Calculated properties

Within ωB97X-D3(BJ), gaseous AlBr3(CO)⁺ (doublet, cation of: tribromo(carbonyl)aluminium) is found to have a shortest center-to-ligand Al-Br distance of 2.178 Å, a longest centre–ligand distance r_max(Al–Br) of 2.301 Å, an Al–C distance of 2.150 Å, a smallest bromine–aluminum–bromine angle of 79 deg, a largest Br–Al–Br bond angle of 132 deg and a smallest Br–Al–C valence angle of 102 deg.
gaseous AlBr3(thf)⁻ (doublet, in loosely held pieces, anion of: tribromo(tetrahydrofuran)aluminium) was studied in ωB97X-D3(BJ), where its smallest Al–Br separation equals 2.348 Å and its Al–O distance equals 5.367 Å.